Simulation summary

r2SCAN+rVV10 predicts that Au1 Nb2 S6 [C2/m] has an electron occupation of the 5d subshell per gold atom of 9.1, an Au 5d-band center vs. E_F (occupied states) of -5.80 eV, an electron occupation of the 4d subshell per niobium atom of 3.9, an electron occupation of the 3p subshell per sulfur atom of 4.4 and a S 3p-band center vs. E_F (occupied states) of -3.70 eV.
r²SCAN gives Na2GaAs2 [C2/m] an electron occupation of the 4s subshell per gallium atom of 1.1, a Ga 4s-band center vs. E_F (occupied states) of -7.26 eV, an electron occupation of the 4p subshell per gallium atom of 1.9, an electron occupation of the 4s subshell per arsenic atom of 1.6, an As 4s-band center vs. E_F (occupied states) of -10.93 eV and an electron occupation of the 4p subshell per arsenic atom of 4.0.
r2SCAN+rVV10 gives Bi4 Ga3 In9 S24 [Pm] an electron occupation of the 6s subshell per bismuth atom of 1.9, a Bi 6s-band center vs. VBM (occupied states) of -9.70 eV, an electron occupation of the 6p subshell per bismuth atom of 2.2, an electron occupation of the 5s subshell per indium atom of 0.9, an In 5s-band center vs. VBM (occupied states) of -5.81 eV and an electron occupation of the 5p subshell per indium atom of 1.6.
r²SCAN predicts that Ag2Au3In [Pmmn] has an electron occupation of the 4d subshell per silver atom of 9.8, an Ag 4d-band center vs. E_F (occupied states) of -4.99 eV, an electron occupation of the 5d subshell per gold atom of 9.7, an Au 5d-band center vs. E_F (occupied states) of -4.51 eV, an electron occupation of the 5s subshell per indium atom of 1.4 and an In 5s-band center vs. E_F (occupied states) of -6.07 eV.
r²SCAN predicts that Pd2 Sc1 Si3 [C2/m] has an electron occupation of the 3d subshell per scandium atom of 1.8, a Sc 3d-band center vs. E_F (occupied states) of -1.91 eV, an electron occupation of the 4d subshell per palladium atom of 9.2, a Pd 4d-band center vs. E_F (occupied states) of -4.45 eV, an electron occupation of the 3p subshell per silicon atom of 2.9 and a Si 3p-band center vs. E_F (occupied states) of -3.82 eV.
r²SCAN gives Ce1 Ru3 Y3 [R3m] an electron occupation of the 5d subshell per cerium atom of 2.7, a Ce 5d-band center vs. E_F (occupied states) of -2.50 eV, an electron occupation of the 4f subshell per cerium atom of 1.1, a Ce 4f-band center vs. E_F (occupied states) of -1.50 eV, an electron occupation of the 4d subshell per yttrium atom of 1.9 and an Y 4d-band center vs. E_F (occupied states) of -2.02 eV.
r2SCAN+U+rVV10 predicts that CsRbMnCl4 [P21/m] has an electron occupation of the 3p subshell per chlorine atom of 5.7 and a Cl 3p-band center vs. VBM (occupied states) of -1.95 eV.
r²SCAN predicts that Na3IrF6 [P21/c] has an electron occupation of the 5d subshell per iridium atom of 7.0, an Ir 5d-band center vs. VBM (occupied states) of -1.79 eV, an electron occupation of the 2p subshell per fluorine atom of 5.7 and a F 2p-band center vs. VBM (occupied states) of -4.95 eV.
r²SCAN gives Ga4 Pd2 Rh1 Sr1 [R-3m] an electron occupation of the 4d subshell per rhodium atom of 8.4, a Rh 4d-band center vs. E_F (occupied states) of -2.80 eV, an electron occupation of the 4d subshell per palladium atom of 9.3, a Pd 4d-band center vs. E_F (occupied states) of -3.63 eV, an electron occupation of the 4s subshell per gallium atom of 1.2 and a Ga 4s-band center vs. E_F (occupied states) of -6.63 eV.
r²SCAN gives Ge1 Lu1 Ti1 [P4/nmm] an electron occupation of the 4s subshell per germanium atom of 1.3, a Ge 4s-band center vs. E_F (occupied states) of -8.88 eV, an electron occupation of the 4p subshell per germanium atom of 3.3 and a Ge 4p-band center vs. E_F (occupied states) of -2.65 eV.
r²SCAN predicts that Ni12 Pd2 Si7 [P-6] has an electron occupation of the 3d subshell per nickel atom of 8.9, a Ni 3d-band center vs. E_F (occupied states) of -2.25 eV, an electron occupation of the 4d subshell per palladium atom of 9.3, a Pd 4d-band center vs. E_F (occupied states) of -3.70 eV, an electron occupation of the 3p subshell per silicon atom of 3.0 and a Si 3p-band center vs. E_F (occupied states) of -4.86 eV.
r²SCAN predicts that Y2Ni2In3 [C2/m] has an electron occupation of the 4d subshell per yttrium atom of 2.1, an Y 4d-band center vs. E_F (occupied states) of -2.01 eV, an electron occupation of the 3d subshell per nickel atom of 8.9, a Ni 3d-band center vs. E_F (occupied states) of -1.75 eV, an electron occupation of the 5s subshell per indium atom of 1.1 and an In 5s-band center vs. E_F (occupied states) of -6.12 eV.
r²SCAN gives Al1 La1 Sc1 Zn1 [F-43m] an electron occupation of the 5d subshell per lanthanum atom of 2.9, a La 5d-band center vs. E_F (occupied states) of -1.97 eV, an electron occupation of the 4f subshell per lanthanum atom of 0.2, a La 4f-band center vs. E_F (occupied states) of -0.90 eV, an electron occupation of the 3d subshell per scandium atom of 1.7 and a Sc 3d-band center vs. E_F (occupied states) of -1.29 eV.
r²SCAN predicts that Ag1 Al2 Ca1 Cu2 [Cmmm] has an electron occupation of the 3d subshell per copper atom of 9.7, a Cu 3d-band center vs. E_F (occupied states) of -3.41 eV, an electron occupation of the 4d subshell per silver atom of 9.8, an Ag 4d-band center vs. E_F (occupied states) of -5.48 eV, an electron occupation of the 3p subshell per aluminum atom of 2.8 and an Al 3p-band center vs. E_F (occupied states) of -3.16 eV.
r2SCAN+rVV10 predicts that Bi1 S4 Tl5 [C2/m] has an electron occupation of the 6s subshell per thallium atom of 1.7, a Tl 6s-band center vs. VBM (occupied states) of -4.81 eV, an electron occupation of the 6p subshell per thallium atom of 1.1, an electron occupation of the 6s subshell per bismuth atom of 2.0, a Bi 6s-band center vs. VBM (occupied states) of -9.96 eV and an electron occupation of the 6p subshell per bismuth atom of 2.1.
r²SCAN predicts that As1 Hg1 O6 V1 [P312] has an electron occupation of the 5d subshell per mercury atom of 9.9, a Hg 5d-band center vs. VBM (occupied states) of -4.70 eV, an electron occupation of the 3d subshell per vanadium atom of 2.8, a V 3d-band center vs. VBM (occupied states) of -3.85 eV, an electron occupation of the 4s subshell per arsenic atom of 0.6 and an As 4s-band center vs. VBM (occupied states) of -9.52 eV.
r²SCAN predicts that Rh1 Sc1 Zn1 Zr1 [P4mm] has an electron occupation of the 3d subshell per zinc atom of 9.9 and a Zn 3d-band center vs. E_F (occupied states) of -7.23 eV.
r2SCAN+rVV10 gives NaTl2MgBr5 [Cmc21] an electron occupation of the 6s subshell per thallium atom of 1.9, a Tl 6s-band center vs. VBM (occupied states) of -3.57 eV, an electron occupation of the 6p subshell per thallium atom of 0.8, an electron occupation of the 4p subshell per bromine atom of 5.6 and a Br 4p-band center vs. VBM (occupied states) of -1.89 eV.
r²SCAN gives Y2Zn5Ge [Cmcm] an electron occupation of the 4p subshell per germanium atom of 3.7 and a Ge 4p-band center vs. E_F (occupied states) of -2.62 eV.
r²SCAN gives Mg1 Ni1 Ti1 Zn1 [F-43m] an electron occupation of the 3d subshell per titanium atom of 3.3, a Ti 3d-band center vs. E_F (occupied states) of -1.56 eV, an electron occupation of the 3d subshell per nickel atom of 8.9, a Ni 3d-band center vs. E_F (occupied states) of -1.90 eV, an electron occupation of the 3d subshell per zinc atom of 9.9 and a Zn 3d-band center vs. E_F (occupied states) of -7.47 eV.
r2SCAN+rVV10 gives Bi1 Se2 Sn4 Te1 [P2/m] an electron occupation of the 6s subshell per bismuth atom of 1.7, a Bi 6s-band center vs. E_F (occupied states) of -10.71 eV, an electron occupation of the 6p subshell per bismuth atom of 3.4, a Bi 6p-band center vs. E_F (occupied states) of -2.49 eV, an electron occupation of the 5s subshell per tin atom of 1.8 and a Sn 5s-band center vs. E_F (occupied states) of -6.28 eV.
r2SCAN+U gives Sr3CaV4O12 [Cm] an electron occupation of the 3d subshell per vanadium atom of 3.0, a V 3d-band center vs. VBM (occupied states) of -3.98 eV, an electron occupation of the 2p subshell per oxygen atom of 5.1 and an O 2p-band center vs. VBM (occupied states) of -3.89 eV.
r²SCAN predicts that Cu1 Er3 S7 Sn1 [P63] has an electron occupation of the 5d subshell per erbium atom of 1.8, an electron occupation of the 3d subshell per copper atom of 9.7, a Cu 3d-band center vs. VBM (occupied states) of -1.75 eV, an electron occupation of the 5s subshell per tin atom of 1.2, a Sn 5s-band center vs. VBM (occupied states) of -8.71 eV and an electron occupation of the 5p subshell per tin atom of 1.9.
r²SCAN gives Ag1 La3 Si2 [Pnma] an electron occupation of the 5d subshell per lanthanum atom of 2.1, a La 5d-band center vs. E_F (occupied states) of -1.81 eV, an electron occupation of the 4f subshell per lanthanum atom of 0.1, a La 4f-band center vs. E_F (occupied states) of -1.34 eV, an electron occupation of the 4d subshell per silver atom of 9.7 and an Ag 4d-band center vs. E_F (occupied states) of -5.49 eV.